Simulation summary

| formula | symmetry | system | functional | remark | result |
|---|---|---|---|---|---|
| β-Si3N4 | - | Si–C complex (Si_N–C_N), charge +1, spin 1/2, on the N site with 3 Si at a mean 1.73 Å and the N site with 3 Si at a mean 1.73 Å, about C1 symmetry, nucleus: Si with 3 N at 1.71 to 1.72 Å and 1 Si at 2.21 Å, 2.21 Å from the atom with the most spin | HSE06 | this charge is never the stable one | net spin on the atom (in its Voronoi cell) 0.031 electrons; net s spin on the atom (in its PAW sphere) 0.002 electrons; net p spin on the atom (in its PAW sphere) 0.011 electrons; net d spin on the atom (in its PAW sphere) 0.005 electrons |
| ZrHfO4 | Pc | vacancy–Ta complex (Va_O–Ta_Hf), polar orthorhombic phase, Hf and Zr in alternate (001) planes, charge +3, on the O site with 2 Hf at 2.13 to 2.25 Å and 2 Zr at 2.13 to 2.26 Å | r²SCAN | such values missed their lab check, which had only other elements | initial-state Zr 3d binding-energy shift from the perfect crystal (one atom 2.9 Å from the defect's centre) 0.33 eV; initial-state Hf 4f binding-energy shift from the perfect crystal (one atom 3.1 Å from the defect's centre) 0.47 eV; initial-state Zr 3d binding-energy shift from the perfect crystal (one atom 3.1 Å from the defect's centre) 0.44 eV |
| S-doped AlN (P63mc, 6.25% of N sites substituted, 3.0×10²¹ cm⁻³) | - | periodic array of neutral dopants, at the undoped r2SCAN lattice | r²SCAN | not checked against measurements | mean linear lattice strain if the cell were freed 1.458 %; lattice strain along c if the cell were freed 1.939 %; lattice strain perpendicular to c if the cell were freed 1.218 %; linear lattice strain per dopant density 4.86 Å³; calculated change in the band gap from the dopants' lattice strain alone -0.362 eV |
| epitaxial Al0.25Ga0.75N constrained to the in-plane lattice of its GaN(0001) substrate | - | Ga atom (bonded to 3 N at 1.93 to 1.94 Å; 2.0 Å from the defect's centre; 4.2 Å into the GaN from the interface at the N face (000-1) of GaN) at an N vacancy (charge +1; 3.6 Å into the GaN from the interface at the N face (000-1) of GaN) in a stack | HSE06 ΔSCF | atoms' shifts narrowly missed their lab check; one small model of the interface; the alloy is an ordered stand-in | core-level Ga 2p binding-energy shift (relative to the same atom without the defect) 0.61 eV |
| excess nitrogen atom in a-Ti35Si22N43 | - | mean over cells | r²SCAN | not checked against measurements; a most stable site has a host atom moved to another place, and a lower one may have been missed; a learned potential made the glass | zero-point correction to the solution energy at the most stable site (from N2 gas) 0.04 eV |
| Ge(100)-(2×1), with one Cl on each dimer atom | - | etch step (*Ge)2GeCl2 + HF(g) → (*Ge)GeCl2F + *GeH (HF breaking the Ge-Ge back bond; once the site has reacted with 1 Cl2), 1.28 nm² cell | transition-state theory on HSE06-D3(BJ)//r2SCAN+rVV10 with a ωB97M-V cluster correction | r2SCAN+rVV10 missed its lab check on barriers; includes the strain of a crowded layer | log10 of the rate of crossing the barrier in s⁻¹ (from the gas at 1 Torr, per free site, 25 °C) -14.3; log10 of the rate of crossing the barrier in s⁻¹ (from the gas at 1 Torr, per free site, 250 °C) -6.5; log10 of the rate of crossing the barrier in s⁻¹ (from the gas at 1 Torr, per free site, 600 °C) -2.1; log10 of the rate constant of crossing the barrier in s⁻¹ (from the adsorbed state, 25 °C) -9.3; log10 of the rate constant of crossing the barrier in s⁻¹ (from the adsorbed state, 250 °C) 0.7; log10 of the rate constant of crossing the barrier in s⁻¹ (from the adsorbed state, 600 °C) 6.0 |
| organosilicate glass (SiCOH) with 25% of the bridging O atoms replaced by CH2 (Si32C16O48H32 supercell) | - | reaction Si-C + HBr → Si-Br + H-C of one molecule with one Si-C bond, at one 1.87 Å bond picked for a low product, with the attacked Si bonded to 2 O and 2 C, and the leaving C to 2 H and 2 Si at angles of 103°, 114° and 116° to the bond | r2SCAN+rVV10 | the glass is a bond-switching model | zero-point correction to the energy of the molecule beside the bond before it reacts (relative to the free gas and the empty glass) 0.04 eV; zero-point correction to the reaction energy (from the free gas and the empty glass) 0.15 eV |
| alpha-Al2O3 | R-3c | Pt at the Al position, net spin 0 μB at charge +1 and 1 μB at charge 0 | HISS | this method missed its lab check | transition level above valence band (+1/0) 4.62 eV; transition level below conduction band (+1/0) 4.83 eV |
| a-In–Ga–Zn–O with cation ratio In:Ga:Zn = 3:1:1 | - | In atom (bonded to 6 O; 3.46 Å from the defect) at an O vacancy with one H 4.0 Å away (charge -1; as H on metal; the missing O was bonded to 2 In and 2 Zn; the metals nearest to the vacant site are Ga at 1.6 Å, In at 1.6 Å, Zn at 2.1 Å, Ga at 3.2 Å and Zn at 3.4 Å) | LAK on r2SCAN geometries | such values missed their lab check, which had only other elements; a learned potential made the glass; it may ionize in a larger cell; metals trap two of the electrons, and in HSE06 such forms are almost never as stable as charge +1 | quadrupole coupling C_Q of ¹¹⁵In -237 MHz |
| bare silicon (001) surface with a 2×1 reconstruction | - | band of the symmetric Ge-H stretch of GeH2 bonded to two Ge (one mode per cell) at the reacting site after the step Ge2H6(g) → Ge2H5* + H* (at the two atoms of one dimer (bare Ge and bare Ge)), 2.4 nm² cell | rev-vdW-DF2 | not checked against measurements; the product may have lower forms | infrared intensity (per cell, field normal to the surface) 20 km/mol |
| wurtzite GaN | - | Zn–Sn complex (Zn_Ga–Sn_Ga), charge 0, atom: Zn with 4 N at 2.00 to 2.04 Å, part of the defect | r2SCAN ΔSCF | such values missed their lab check, which had only other elements | core-level Zn 2p binding-energy shift (relative to Zn on Ga's site at charge -1) 0.47 eV; initial-state part of the Zn 2p shift (relative to Zn on Ga's site at charge -1) 0.49 eV; final-state (screening) part of the Zn 2p shift (relative to Zn on Ga's site at charge -1) -0.02 eV |
| amorphous In-Zn oxide (In:Zn = 1:3) | - | O atom (bonded to 1 In and 3 Zn at 1.92 to 2.13 Å), defect-free, quenched sample 6 | HSE06 on r2SCAN geometries | such values missed their lab check; a learned potential made the glass; the sign means little, as η is near 1 | quadrupole coupling C_Q of ¹⁷O -2.04 MHz |
| *CH3C(CH)O → *CH3C(C)O + *H on RuAl(100) (Al-terminated) | - | - | harmonic transition-state theory on RPBE//rev-vdW-DF2 | - | log10 of the forward rate constant in s⁻¹ (200 °C) -4.2; log10 of the forward rate constant in s⁻¹ (300 °C) -1.3; log10 of the forward rate constant in s⁻¹ (400 °C) 0.7; log10 of the backward rate constant in s⁻¹ (300 °C, per site at unit coverages) 2.1 |
| InAl3P4 | P-43m | interstitial Cl, an ordered alloy, with the pure elements as reservoirs | rev-vdW-DF2 with HSE06 band edges | a lower state may be missing; not checked against measurements | formation energy with Fermi level in mid gap 1.58 eV; most stable charge with Fermi level in mid gap 1 e |
| adatom of vanadium on free-standing monolayer 2H-WS2 | - | - | HSE06 | such sites, shapes and spins missed their lab check | net spin moment (charge -1) 6 μB; distance from the V atom to its nearest neighbour, S (charge -1) 2.33 Å; height of the V atom above the sheet's outer atomic plane (charge -1) 1.43 Å; Bader charge of the V atom (charge -1) 0.70 e |
| α-cristobalite SiO2(101) with 4.9 single silanols per nm² | - | band of the skeletal bend at N bonded to two C, Hf and Si (one mode per cell) at the reacting site after the step Hf-O-H* + SiH(NMe2)3 → Hf-O-SiH(NMe2)2* + HNMe2 (earlier: HfCl4 binds at O-H and loses Cl as HCl, then H2O replaces the grafted group's Cl with OH, releasing HCl (three times)), 1.6 nm² cell | r2SCAN+rVV10 | not checked against measurements; the product may have lower forms | infrared intensity (per cell, field normal to the surface) 1.6 km/mol |
| bare (111)-oriented iridium surface | - | ordered monolayer of the carboxylic acid C3H6O2 (R-COOH → RCOO* + ½ H2, R = ethyl), 3.93 molecules per nm², 1 per cell | rev-vdW-DF2 | not checked against measurements | work function of the uncoated surface 5.78 eV |
| SiH3SiH2 adsorbed on Rh(211) precovered with 1.7 hfac per nm² | - | 1.78 nm² cell, hfac: hexafluoroacetylacetonate | optB88-vdW//rev-vdW-DF2 | the same calculation in rev-vdW-DF2 missed its lab check on clean surfaces; the layer rearranges into a higher form than its reference, and a lower one may exist; an adsorbate has partly split; an adsorbed state may be short-lived; the layer has a lower arrangement that the search missed; the search may have missed a lower arrangement of the layer | formation energy (against SiH4(g) and H2(g)) -2.54 eV |
| wurtzite AlN | P63mc | C–Be complex (C_N–Be_Al), charge 0, atom: Be with 3 N at 1.72 Å, part of the defect | r²SCAN | - | Bader charge of Be (ground state) 1.68 e |
| MFM capacitor at V = 0 (film: Pca21 Hf0.5Zr0.5O2 (001), both electrodes: RuO2 (100) with O termination) | - | 8 cation planes thick, ordered alloy, rutile RuO2 strained to fit the film, abrupt single-domain model, polarization counted from cubic fluorite, with 1/2 O added for each outermost cation at its top interface, polarized toward the top interface, at the interface that the polarization points toward | r2SCAN+rVV10 | not checked against measurements; the film reconstructed here | distance from the film's outermost cations to the electrode's first plane 1.80 Å; buckling of the electrode's first plane 0.77 Å; Bader charge of the nearer half of the electrode -0.22 e/nm²; mean Bader charge of the film's outermost O -1.09 e; greatest height of the film's O beyond its outermost cations 1.80 Å |
| the reaction Cu(P(CH3)3)(acac)* → Cu(P(CH3)3)* + acac* on Al-terminated θ-CuAl2(001) precovered with 15.9 Al per nm² | - | 1.83 nm² cell, acac: acetylacetonate | rev-vdW-DF2 | the saddle has no imaginary mode on a rigid slab | Cu-O distance in the transition state (breaking bond) 2.44 Å; net Bader charge on the adsorbate in the transition state -1.62 e; zero-point correction to the forward barrier 0.01 eV |
| otherwise clean germanium (001)-(2×1) surface | - | reaction H* + H* → H2(g) (recombinative desorption) at facing atoms of two dimer rows (Ge-H and Sn-H), 2.56 nm² cell | transition-state theory on RPBE//r2SCAN+rVV10 | r2SCAN+rVV10 missed its lab check on barriers | log10 of the rate constant of crossing the barrier in s⁻¹ (300 °C) 3.0; log10 of the rate constant of crossing the barrier in s⁻¹ (400 °C) 4.6; log10 of the rate constant of crossing the barrier in s⁻¹ (500 °C) 5.7 |
| the reaction HfH(NH2)Cl* → HfH(NH2)* + Cl* on Hf/N-terminated HfN(100) | - | - | harmonic transition-state theory on r2SCAN+rVV10//rev-vdW-DF2 | the same calculation in rev-vdW-DF2 missed its lab check on barriers | log10 of the forward rate constant in s⁻¹ (200 °C) 4.7; log10 of the forward rate constant in s⁻¹ (300 °C) 6.1; log10 of the forward rate constant in s⁻¹ (400 °C) 7.1; log10 of the backward rate constant in s⁻¹ (300 °C, per site at unit coverages) 8.5 |
| tin-doped InAlP2 (P-4m2) with [Sn_In] = 1.4×10²¹ cm⁻³ (12.5% of that sublattice) | - | ordered alloy, periodic array of neutral dopants, at the undoped r2SCAN lattice, no spin-orbit coupling | r²SCAN | the same calculation in HSE06 missed its lab check | optical effective mass along c (undoped host with as many electrons in rigid bands) 0.370 m_e; optical effective mass perpendicular to c (undoped host with as many electrons in rigid bands) 0.497 m_e |